{"formula": "vapor-phase oxidative addition (OA) step Ru(CH2CHCHCH2)(CO)2 + GeH4 → RuH(CH2CHCHCH2)(GeH3)(CO)2", "xc": "ωB97X-D3(BJ)", "remark": "a species has a lower, rearranged form", "r(Ge···H) in the product (cleaved bond) [Å]": 4.04, "MBO of the broken Ge–H bond in the product": 0.00, "length of the newly formed Ru–Ge bond in the product [Å]": 2.50, "Ru-Ge Mayer BO (bond formed, product)": 0.74, "length of the newly formed Ru–H bond in the product [Å]": 1.62, "Ru-H Mayer BO (bond formed, product)": 0.75}
{"formula": "intermediate in the aqueous cleavage of the Ge-H bond of GeH(SiH3)2-H (a cluster model of SiGe) by OH⁻ with N(CH3)4⁺", "case": "3 further explicit waters, etchant at 1 mol/L, its parts already together, direct path with no adduct; at this point: with the bond broken and a new group on the center", "xc": "B3LYP-D4/C-PCM", "internuclear distance of the scissile Ge–H bond to the leaving group [Å]": 3.477, "d(Ge–O) of the new bond [Å]": 1.830, "angle between the newly bound group and the leaving group at the reaction center [deg]": 40}